Simulation summary

At the r2SCAN-L level, the neutral O interstitial (O_{i}) in Pd9AgBi2 in P4/mmm (24-atom host supercell) shows a density of states within about 0.4 eV of the Fermi level of 0.660 states/eV per atom.